{"formula": "Be2HgZn2Te5", "sg": "#119", "xc": "GW (G₀W₀@r2SCAN)", "theoretical band gap [eV]": 2.21}
{"formula": "Mg4SnSiO8", "sg": "#156", "case": "uniaxial strain ε = +2% along [1-100]", "xc": "LDA", "theoretical band gap [eV]": 2.94}
{"formula": "C14H16N2O6", "sg": "#2", "case": "pressurized to 8 GPa", "xc": "HSE06+D3(BJ)", "theoretical band gap [eV]": 2.20}
{"formula": "PbBiSbB2O7", "sg": "#146", "xc": "LDA", "theoretical band gap [eV]": 1.92}
{"formula": "Li2HgSnS2Te2", "sg": "C2", "xc": "LDA", "theoretical band gap [eV]": 0.96}
{"formula": "KLiCrO4", "sg": "#82", "xc": "HSE06", "theoretical band gap [eV]": 4.60}
{"formula": "TaNi7", "sg": "#225", "case": "uniaxial strain ε = -1.5% along [110]", "xc": "r2SCAN", "theoretical band gap [eV]": 0.00}
{"formula": "La2CoCuO6", "sg": "#148", "xc": "HSE06", "remark": "doubtful", "theoretical band gap [eV]": 1.56}